First-principles data

Compound & Space group & Case & Theory & Remark & Highest-frequency Γ mode without LO–TO splitting [cm⁻¹] \\
\hline
rhombohedral PdPtF6 & R-3, No. 148 & - & PET-MAD-S 1.6 (machine-learned potential) & without LO-TO splitting & 534 \\
rhombohedral ordered PbSe0.8Te0.2 & R-3m, No. 166 & - & r²SCAN & without LO-TO splitting & 147 \\
tetragonal NaGaSnS4 & I-4, No. 82 & - & r²SCAN & without LO-TO splitting & 369 \\
Rb4AlGa3Si2Ge2 & Imm2 & +0.8% uniaxial strain along [001] & GGA-PBEsol & without LO-TO splitting & 424 \\